{"compound": "NbTi₂Si₃", "space_group": "P-6m2, #187", "method": "DFT (PBEsol)", "DOS near E_F (about ±0.2 eV) [states/eV per atom]": 0.527, "Drude plasma energy ħω_p averaged over directions [eV]": 5.362, "bare in-plane plasma frequency ω_p,ab [eV]": 6.301, "c-axis unscreened plasma energy [eV]": 2.613, "direction-averaged resistivity scaling figure of merit (ρ_0λ) [10⁻¹⁶ Ω m²]": 10.77, "resistivity–mean free path product in the basal plane [10⁻¹⁶ Ω m²]": 7.862}
{"compound": "MoV₂O₈", "space_group": "Cmm2, #35", "system": "+2% [100] uniaxial strain", "method": "hybrid DFT (HSE06)", "calculated electronic band gap [eV]": 2.15}
{"compound": "Nb₄Zr", "space_group": "R-3m, #166", "method": "DFT (r2SCAN)", "lowest zone-centre optic mode frequency (negative when imaginary) [cm-1]": 108.3}
{"compound": "IrCe", "space_group": "P6₃/mmc, #194", "method": "PET-OMat-S (machine-learned potential)", "atomic volume [Å^3/atom]": 23.4}
{"compound": "NbW₃C₄", "space_group": "Amm2, #38", "method": "HSE12s+SOC", "calculated electronic band gap [eV]": 0.00}
{"compound": "Zn₄CdS₂Te₃", "space_group": "R3m, #160", "method": "r2SCAN+SOC", "electron effective mass [m₀]": 0.15}
{"compound": "NbSnS₃Se", "space_group": "P3m1, #156", "method": "DFT (LDA)", "enthalpy of formation [eV per atom]": -0.73}
{"compound": "SnPtLa", "space_group": "P-6m2, #187", "system": "-2.4% biaxial strain parallel to (11-20)", "method": "r2SCAN+rVV10", "DOS near E_F (about ±0.2 eV) [states/eV per atom]": 0.388, "⟨v_F⟩ [10⁵ m/s]": 5.091, "average in-plane normal stress (+ tensile, − compressive) [GPa]": -2.705}
{"compound": "SnTi₂PbO₆", "space_group": "Amm2, #38", "system": "+2.4% biaxial strain parallel to (001)", "method": "DFT (r2SCAN)", "remark": "without LO-TO splitting", "highest Γ-point phonon frequency [cm-1]": 838}
{"compound": "MgHg₃SeTe₃", "space_group": "Pmm2, #25", "method": "SOGGA", "atomic volume [Å^3/atom]": 32.5}
{"compound": "NaAlMo2O8", "space_group": "P-3m1", "method": "PET-MAD-S 1.6 (machine-learned potential)", "bulk modulus [GPa]": 54}
{"compound": "Al₃CuRu₂", "space_group": "P4/mmm, #123", "method": "rMS-RPBEl", "remark": "doubtful: it includes the strain energy of another functional's geometry", "enthalpy of formation [eV per atom]": -0.62}
{"compound": "Ga₄PAsSb₂", "space_group": "Pmm2, #25", "system": "ε = +1.5% along [010], all other strain components zero", "method": "DFT (r2SCAN)", "E(ε) − E(0) [meV per atom]": 2.149, "σ (uniaxial, tension positive) [GPa]": 1.815}
{"compound": "Sc2AuGa3", "space_group": "P3m1", "method": "DFT (PBEsol)", "room-temperature resistivity [micro-ohm cm]": 31.6}
{"compound": "WTa₂Si₆", "space_group": "C222, #21", "method": "DFT (r2SCAN)", "DOS near E_F (about ±0.2 eV) [states/eV per atom]": 0.257}
{"compound": "NbGaCl6", "space_group": "R-3", "method": "DFT (PBEsol)", "remark": "doubtful", "⟨ε_∞⟩": 7.018, "directionally averaged long-wavelength refractive index": 2.649}
{"compound": "AlGaMgSeSTe₂", "space_group": "P1, #1", "method": "hybrid DFT (HSE06)", "calculated electronic band gap [eV]": 2.64}
{"compound": "chalcopyrite AlCuS₂", "system": "ε_biax = +3% in the (110) plane, all other strains zero", "method": "PET-OMAD-S (machine-learned potential)", "E(ε) − E(0) [meV per atom]": 19.28, "average in-plane normal stress (+ tensile, − compressive) [GPa]": 5.334}
{"compound": "InAlGaBP₄", "space_group": "Pm, #6", "method": "hybrid DFT (HSE06)", "atomic volume [Å^3/atom]": 19.0}
{"compound": "Sn₄GeS₅", "space_group": "R-3m, #166", "method": "DFT (PBEsol)", "enthalpy of formation [eV per atom]": -0.43}
{"compound": "Ti3Sn2S5Se5", "space_group": "P3m1", "system": "at 4 GPa", "method": "rVV10", "remark": "without LO-TO splitting", "highest Γ-point phonon frequency [cm-1]": 343}
{"compound": "Sn₂STeSe₂", "space_group": "Cm, #8", "method": "r2SCAN+D3(BJ)", "density ρ [g/cm3]": 4.462, "average nearest-neighbour interatomic distance [Å]": 2.529, "a [Å]": 11.34, "unit-cell parameter b [Å]": 6.670, "length of lattice vector c [Å]": 6.489, "β angle of the conventional unit cell [°]": 122.7}
{"compound": "AlGaNSb", "space_group": "Cc, #9", "method": "DFT (PBEsol)", "atomic volume [Å^3/atom]": 17.8}
{"compound": "Ga₂CuAgSe₄", "space_group": "I-4, #82", "system": "under 6 GPa pressure", "method": "hybrid DFT (HSE06)", "remark": "without LO-TO splitting", "highest Γ-point phonon frequency [cm-1]": 283}